Simulation summary

We ran HSE06 on PbSe4 in P1 (level: amset-hse06, length: 12, thickness: 3, oxide: 0.7, gates: 2, supply: 0.6, off: -8) and found that its smaller of the electron and hole polar-phonon scattering rates is 70.0 per ps.